crystal  space group  case  method  remark  A$_{iso}$(¹³C) [MHz]  dipolar part of the ¹³C hyperfine interaction, (A∥ − A$_{iso}$)/2 [MHz]  N↑ − N↓ in the atom's Voronoi cell [electrons]  net s-electron spin within the atom's projector augmented-wave sphere [electrons]  spin-up minus spin-down p occupation in the atom's PAW sphere [electrons]
4H-SiC  -  nitrogen-phosphorus pair ($\mathrm{N_{C}}$–$\mathrm{P_{C}}$), 4H polytype, charge +1, spin 1/2, on the hexagonal site of C and the hexagonal site of C, about C1 symmetry, nucleus: C with 4 Si at 1.85 to 1.89 Å, 1.85 Å from the atom with the most spin  hybrid DFT (HSE06)  sensitive to the k-mesh  56.2  2.13  0.039  0.008  0.008
C  Fd-3m  Cl on C's site, charge 0, spin 3/2, about C2v symmetry, nucleus: C with 3 C at 1.48 to 1.49 Å and 1 Cl at 2.05 Å, with the most spin, mean of 2 alike  hybrid DFT (HSE06)  the ground state is unsure  51.9  24.0  0.579  0.034  0.384